Calculated properties

When the BaAu$_2$O$_4$(100)/Cu$_2$HgSiS$_4$(110) heterointerface is calculated with r2SCAN+rVV10 with HSE06 band edges, the valence-band edge of the film above that of the substrate is -0.80 eV and the conduction-band edge of the film above that of the substrate is 0.57 eV.